{"compound": "V5B2Sb", "space_group": "I4/mcm", "method": "r²SCAN", "formation enthalpy [eV per atom]": -0.51}
{"compound": "MgSiTeO6", "space_group": "P-31c", "method": "r²SCAN", "formation enthalpy [eV per atom]": -2.14}
{"compound": "Ti3Te2Se2", "space_group": "C2/m", "method": "r²SCAN", "formation enthalpy [eV per atom]": -1.05}
{"compound": "Cu3Sn", "space_group": "R-3m", "experiment": "Cu3Sn (phase not stated): formation enthalpy -8 kcal/mol (298 K)", "method": "r²SCAN", "formation enthalpy [eV per atom]": 0.09}
{"compound": "U4P3Se", "space_group": "Pmmm", "method": "r²SCAN", "formation enthalpy [eV per atom]": -1.38}
{"compound": "MgIr2Sn", "space_group": "P4/mmm", "method": "r²SCAN", "formation enthalpy [eV per atom]": -0.36}
{"compound": "Ca2AuBi", "space_group": "P4/mmm", "method": "r2SCAN+rVV10", "formation enthalpy [eV per atom]": -0.85}
{"compound": "K2Tl3InBr6", "space_group": "C2/m", "method": "r2SCAN+rVV10", "formation enthalpy [eV per atom]": -1.23}
{"compound": "MgCo6As3P", "space_group": "Amm2", "method": "r²SCAN", "formation enthalpy [eV per atom]": -0.26}
{"compound": "Y2Ni5Zn5", "space_group": "Pmmm", "method": "r²SCAN", "formation enthalpy [eV per atom]": -0.40}
{"compound": "In2Se", "space_group": "I41/amd", "method": "r2SCAN+rVV10", "formation enthalpy [eV per atom]": -0.38}
{"compound": "TiW7", "space_group": "R-3m", "method": "r²SCAN", "formation enthalpy [eV per atom]": -0.06}
{"compound": "Sc6NiCu5", "space_group": "Cmmm", "method": "r²SCAN", "formation enthalpy [eV per atom]": -0.30}
{"compound": "NaTl2PSe4", "space_group": "I-42m", "method": "r2SCAN+rVV10", "formation enthalpy [eV per atom]": -0.55}
{"compound": "CsGeNbS5", "space_group": "P-1", "method": "r2SCAN+rVV10", "formation enthalpy [eV per atom]": -1.00}
{"compound": "Ag5CoF8", "space_group": "I-4", "method": "r2SCAN+U", "formation enthalpy [eV per atom]": -1.43}